Simulation summary

Calculations on polar orthorhombic (Pca21) ZrO2 with Ti on 6.25% of the cation sites ((111) film at -1% biaxial strain, one quasi-random Zr30Ti2O64 cell, uniform polarization reversal with oxygen crossing the cation planes, through Pbcm) with DFT (PBEsol) (remark: not checked against measurements) yield an energy barrier for polarization reversal of 114.8 meV per formula unit, an energy difference between the reversed and initial states at fixed dopant positions of -1.7 meV per formula unit and a P$_{sp}$ (half the switching charge along c) of 66.0 μC/cm2.

With r2SCAN meta-GGA, we obtain for wurtzite AlN with Ca on 16.7% of the cation sites and V on 8.33% of the cation sites (stress-free, one quasi-random Al36Ca8V4N48 cell, uniform polarization reversal through the layered hexagonal structure) (remark: not checked against measurements) an energy barrier for polarization reversal of 239.8 meV per formula unit, an energy difference between the reversed and initial states at fixed dopant positions of 19.0 meV per formula unit and a P$_{sp}$ (half the switching charge along c) of 126.3 μC/cm2.

Calculations on barium-doped HfO$_{2}$ in the polar Pca2_1 phase, Ba on 3.12% of cation sites with compensating V_O on 1.56% of O sites ((001) thin film, -3% epitaxial strain, one Hf$_{31}$BaO$_{63}$ SQS supercell, lowest unconstrained path found for ferroelectric switching of 32 f.u.) with r2SCAN+rVV10 (remark: not checked against measurements; the path passes a structure below both polar states) yield an energy barrier for polarization reversal of 31.6 meV per formula unit.

With HSE06 on r2SCAN+rVV10 geometries, we obtain for aluminum-doped HfO$_{2}$ in the polar Pca2_1 phase, Al on 6.25% of cation sites with compensating V_O on 1.56% of O sites ((001) thin film, +1% epitaxial strain, one Hf$_{30}$Al$_{2}$O$_{63}$ SQS supercell, lowest unconstrained path found for ferroelectric switching of 32 f.u.) (remark: not checked against measurements) an energy barrier for polarization reversal of 37.0 meV per formula unit.

With HSE06 on r2SCAN+rVV10 geometries, we obtain for wz-GaN:Ca,Ta with 16.7% Ca and 8.33% Ta as percentages of all cation sites (no applied stress, one quasirandom Ga$_{36}$Ca$_{8}$Ta$_{4}$N$_{48}$ supercell, lowest-energy route found for polarity inversion of 48 f.u., path unconstrained) (remark: not checked against measurements) an energy barrier for polarization reversal of 78.3 meV per formula unit.

With HSE06 on r2SCAN+rVV10 geometries, we obtain for polar orthorhombic (Pca21) ZrO2 with Si on 6.25% of the cation sites ((001) film at -1% biaxial strain, one quasi-random Zr30Si2O64 cell, uniform polarization reversal with the polar and spacer layers swapping roles) (remark: not checked against measurements) an energy barrier for polarization reversal of 14.7 meV per formula unit.

With DFT (PBEsol), we obtain for polar orthorhombic HfO$_{2}$ (space group 29) with a cation-site Te fraction of 6.25% (0 GPa, one Hf$_{30}$Te$_{2}$O$_{64}$ quasirandom supercell, spatially uniform +P to −P switching, cross-plane oxygen motion through Pbcm) (remark: not checked against measurements) an energy barrier for polarization reversal of 175.4 meV per formula unit, an energy difference between the reversed and initial states at fixed dopant positions of 0.1 meV per formula unit and a P$_{sp}$ (half the switching charge along c) of 71.1 μC/cm2.

Calculations on scandium-doped ZrO$_{2}$ in the polar Pca2_1 phase, Sc on 6.25% of cation sites with compensating V_O on 1.56% of O sites ((111) thin film, +3% epitaxial strain, one Zr$_{30}$Sc$_{2}$O$_{63}$ SQS supercell, lowest unconstrained path found for ferroelectric switching of 32 f.u.) with DFT (PBEsol) (remark: not checked against measurements; the polar phase is strongly distorted; its saddle is one of uniform reversal) yield an energy barrier for polarization reversal of 12.5 meV per formula unit.